| crystal | space group | theory | effective hole mass m_h* along the direction of smallest mass [m_e] | largest principal effective mass of holes [m_e] | energy separation to the next band at the valence band maximum [eV] | smallest vertical gap to the next band up among states near the conduction band edge [eV] | minimum energy spacing between the highest and second-highest valence bands near the band edge [eV] |
|---|---|---|---|---|---|---|---|
| rhombohedral PbCd(BO₃)₂ | #148 | a calculation of effective masses (r2SCAN on HSE06+D3's structure, without spin-orbit coupling) | 1.32 | 2.73 | 0.72 | 3.91 | 0.40 |
| PbSbO2Cl | Cmcm | a calculation of effective masses (r2SCAN on HSE06+D3's structure, without spin-orbit coupling) | 0.66 | 4.76 | 1.61 | 0.57 | 1.15 |